formula & space group & functional & volume [Å³/atom] \\
\hline
Zr2VTe4 & C2/m, #12 & PET-OMat-S (machine-learned potential) & 26.1 \\